Simulation summary

compound & symmetry & case & functional & remark & result \\
\hline
Co grown pseudomorphically on Ir(110) & - & 2 ML coverage & r2SCAN+rVV10 & - & E$_{vac}$ − E$_{F}$ 4.36 eV; shortest bond from the contact layer to a substrate Ir atom 2.69 Å; net Bader charge per atom of the first layer 0.24 e; abs(μ$_{spin}$) per atom (Hirshfeld, top layer) 2.00 μB; ε$_{d}$ − E$_{F}$ (top layer) -1.75 eV \\
clean Mo(110) & - & inhibitor layer of (dimethylamino)trimethylsilane (bound by SiMe3(NMe2) → SiC5H14N* + ½ H2), 1.54 nm² periodic slab, molecular surface concentration 0.7 nm⁻² & r2SCAN+rVV10 & - & work function φ 3.80 eV \\
pseudomorphic Mg on Ta(100) & - & 1 monolayer & r2SCAN+rVV10 & - & E$_{vac}$ − E$_{F}$ 3.37 eV; shortest bond from the contact layer to a substrate Ta atom 3.00 Å; net Bader charge per atom of the first layer 1.20 e; abs(μ$_{spin}$) per atom (Hirshfeld, top layer) 0.00 μB \\
tetragonal niobium arsenide NbAs & #109 & unsupported (001) film with a thickness of 0.59 nm, made, non-symmetric slab, 4 layers of atoms, niobium-terminated upper face decorated with ordered hydrogen adatoms at an areal density of 8.3 nm⁻² & r2SCAN & this method missed its lab check on elements' work functions; magnetic here, unlike the bulk, perhaps spuriously & electron work function W, mean of the top and bottom sides 5.22 eV \\